Simulation summary

Task: estimate the PBEsol result for the (100) surface of SrLaNiO4 (I4mm) (9.5 Å film) (remark: doubtful).
Answer: surface energy σ 1.24 J/m^2

Task: estimate the PET-MAD-S 1.6 (machine-learned potential) result for KNaLi4Ag2I8 (Cm).
Answer: arithmetic mean of the Voigt and Reuss shear moduli 2.76 GPa, VRH Young's modulus 7.79 GPa, max. Γ phonon freq. (computed cell) 313.5 cm^-1, Poisson's ratio νH in the Hill approximation 0.409, polycrystalline longitudinal elastic wave velocity vl 2.198 km/s and polycrystalline transverse sound velocity 0.864 km/s

Task: estimate the HISS result for the Lu_Nb defect in A15 Nb3Ir (4.17% Lu-doped).
Answer: density of states within about 0.4 eV of the Fermi energy 0.377 states/eV per atom

Task: estimate the r2SCAN result for the (010) surface of Hg2Zn2STe3 (Cm, No. 8) (slab thickness = 10.8 Å).
Answer: ionization potential 5.43 eV

Task: estimate the HSE06 result for the neutral Sn_Pd defect in LaPdAuSn2 (P4/nmm, No. 129) (supercell size: 30 atoms).
Answer: density of states within about 0.4 eV of the Fermi energy 0.324 states/eV per atom

Task: estimate the r2SCAN result for the neutral Zr_Bi defect in Zr6GaBi2 (P-62m, No. 189) (27-atom supercell, elemental reference states).
Answer: formation energy 3.20 eV

Task: estimate the HSEsol result for the (010) surface of Sc3In2Se6 (C2/m, No. 12) (slab thickness = 11.5 Å).
Answer: computed Eg 0.00 eV

Task: estimate the TM result for the (100) surface of In2Al3P2As3 (C2, No. 5) (slab thickness = 13.6 Å).
Answer: computed Eg 1.25 eV

Task: estimate the optPBE-vdW result for the (001) surface of UTcC2 (Pnma, No. 62) (slab thickness = 5.5 Å).
Answer: E_vac − EF 4.91 eV

Task: estimate the PBEsol result for Al8N2P4SbAs (Amm2).
Answer: average volume per atom 18.4 Å³ per atom

Q: What does HSE06 give for the Pb_Zr defect (site 1 of 4) in HfZr4MoN6 (P3m1, No. 156) (1 out of 16)?
A: The density of states within about 0.4 eV of the Fermi energy is 0.258 states/eV per atom.

Task: estimate the PBEsol result for Nb7Au (P4/mmm, No. 123).
Answer: density of states within about 0.4 eV of the Fermi energy 0.880 states/eV per atom